Simulation summary

Calculations on GeV3O9 [Cc] with r²SCAN+DMFT at 600 K, paramagnetic yield a largest instantaneous local moment along one axis by DMFT of 1.57 μB and a paramagnet's largest lasting local moment along one axis by DMFT of 0.83 μB.
Calculations on CN2OSr2 [Pnma, No. 62] with r2SCAN yield a shear modulus of 25 GPa and a Young's modulus of 66 GPa.
With r2SCAN, we obtain for BeFe [P4/mmm, No. 123] a formation energy of -0.1 eV/atom.
With linear response in r²SCAN, we obtain for C3Ta2Ti [P-3m1, No. 164] an electron-phonon coupling λ in r2SCAN of 0.67.
With AFQMC on cohesion (with the RPA's size correction), we obtain for AgZn2AlTe4 [I-42m] a cohesive energy by AFQMC of 2.85 eV per atom and a share of the cohesive energy that comes from correlation of 45 %.
Calculations on AgAsO2 [P21, No. 4] with r2SCAN yield a formation energy of -0.9 eV/atom.
Calculations on Nb4S8V [P63/mmc, No. 194] with r²SCAN+rVV10 (remark: the magnetic order is undecided) yield a largest atomic moment of 1.73 μB, a magnetisation of 0.09 T, a size of the spin polarisation at Fermi level of 11 % and a lead of parallel spins over the best other order of 0.0 meV per magnetic atom.
Calculations on C2TaTi [R-3m, No. 166] with the RPA on the volume (on r²SCAN's orbitals) yield a volume by the RPA of 10.58 Å³ per atom.
With r2SCAN, we obtain for Ir5Ru4 [R-3m, No. 166] a bulk modulus of 362 GPa.
Calculations on chalcopyrite CaGeN2 with the relaxation of a second structure type (r²SCAN) yield a computed change of the functional's gap to the α-NaFeO2-type form of -1.07 eV and a change of volume to the α-NaFeO2-type form of -14.6 %.
With r2SCAN, we obtain for Co3Fe3Si2 [R3m, No. 160] a shear modulus of 126 GPa and a Young's modulus of 321 GPa.
With r2SCAN, we obtain for B2NbTi [Amm2, No. 38] a volume of 11 Å³/atom.
Calculations on Al3GeRu4 [Pmmm, No. 47] with the RPA on the bulk modulus (on r²SCAN's orbitals) yield a bulk modulus by the RPA of 212 GPa.
With HSE06, we obtain for Ge2Na2O7Zr [P-1, No. 2] a computed band gap of 5.7 eV.
With r2SCAN, we obtain for LiO3Sc2 [Cmmm, No. 65] a magnetic moment of 0.0 μB/atom.
Calculations on hexagonal epsilon-niobium nitride with r2SCAN yield a formation energy of -1.1 eV/atom. Measurements on NbN (ε, hexagonal, P63/mmc) find a formation enthalpy of -234 kJ/mol, or -1.21 eV/atom.
Calculations on the (110) Al2Fe3Si4 surface [Cmcm, No. 63] (no spin) with r2SCAN yield a work function of 4.7 eV.
Calculations on HfO6Pb2Zr [R3, No. 146] with r2SCAN yield a density of 8.99 g/cm³ and a cohesive energy of 6.21 eV/atom.
With r²SCAN+rVV10, we obtain for AgInSeTe [Cc, No. 9] a bulk modulus of 49 GPa.
Calculations on B1 lanthanum phosphide with r2SCAN yield a formation energy of -1.8 eV/atom. In the lab, it shows a formation enthalpy of -72.2 kcal/mol, or -1.57 eV/atom (NaCl type).
With r2SCAN, we obtain for Au3SiSr [P4/nmm, No. 129] a formation energy of -0.6 eV/atom.
With HSE06, we obtain for Lu2O7V2 [C2/m, No. 12] (remark: the magnetic order is undecided) a magnetic moment of 0.2 μB/atom. Experiment gives Lu2O7V2 (pyrochlore, Fd-3m) a saturation moment per atom of 0.169 μB (4.2 K).
Calculations on Cs3S3Sb [P213, No. 198] with r²SCAN+rVV10 yield a shear modulus of 6 GPa and a Young's modulus of 16 GPa.
With r2SCAN, we obtain for AgMo6S8 Chevrel phase a volume of 18 Å³/atom.